Task: estimate the r²SCAN + spin-orbit coupling result for electrons in Zn3InGaO6 (R3m).
Answer: Seebeck coefficient at 600 K and a carrier concentration of 1e+18 cm⁻³ -393 μV/K, Seebeck coefficient at 600 K and a carrier concentration of 1e+19 cm⁻³ -204 μV/K and Seebeck coefficient at 600 K and a carrier concentration of 1e+20 cm⁻³ -68 μV/K